Simulation summary

## O vacancy with Mg in place of Hf beside it near the interface of monoclinic HfO2(001) on amorphous SiO2, 0.7 Å from interface 1, on the monoclinic HfO$_{2}$ side
TASK results
remark: one site in one model; shallow levels aren't counted
thermodynamically stable charge state at E$_{F}$ = E$_{VBM}$ of monoclinic HfO$_{2}$: 0.00 e
stable charge with the Fermi level at the CBM of monoclinic HfO$_{2}$: -1 e